{"formula": "Ag3PdHf2", "sg": "P4mm, #99", "case": "Au-on-Pd substitution, 1 of 4 replaced", "xc": "GAM", "density of states within about 0.4 eV of the Fermi level [states/eV per atom]": 0.469}
{"formula": "Cu5Ag(010) slab", "sg": "Cmmm, #65", "case": "5.5 Å thick film", "xc": "SevenNet-l3i5 (machine-learned potential)", "surface energy [J/m2]": 1.53}
{"formula": "Zn2HgSSe2", "sg": "Imm2, #44", "case": "I-on-Se substitution (next to 2 Hg and 2 Zn), 1 of 10 replaced", "xc": "r²SCAN+D3(BJ)-ATM+SOC", "remark": "doubtful: it includes the strain energy of another functional's geometry", "substitution energy [eV]": 1.19}
{"formula": "Sr3SiCl2(010) slab", "sg": "Immm, #71", "case": "13.2 Å thick film", "xc": "r2SCAN", "electron affinity [eV]": 1.29}
{"formula": "Y5Ge3", "sg": "P63/mcm", "case": "Ca substituting for Y (8-fold site), 1 in 20", "xc": "PBEsol", "density of states within about 0.4 eV of the Fermi level [states/eV per atom]": 0.610}
{"formula": "Ga2Pd9Ta", "sg": "P4/mmm, #123", "case": "neutral missing Pd atom (site 4 of 4), supercell size: 48 atoms", "xc": "r2SCAN", "remark": "doubtful: the cells may differ in a second way, such as a distortion that only some of them made, so their differences needn't come from the stated change", "density of states within about 0.4 eV of the Fermi level [states/eV per atom]": 0.358}
{"formula": "Zr5AlC2", "sg": "P-6m2", "case": "neutral Al vacancy, 32-atom cell, from the pure elements", "xc": "HSE06", "remark": "doubtful: it includes the strain energy of another functional's geometry", "formation energy [eV]": 2.80}
{"formula": "Mo5Ta(10-10) slab", "sg": "P-3m1, #164", "case": "7.7 Å thick film", "xc": "HSE06", "work function [eV]": 4.18}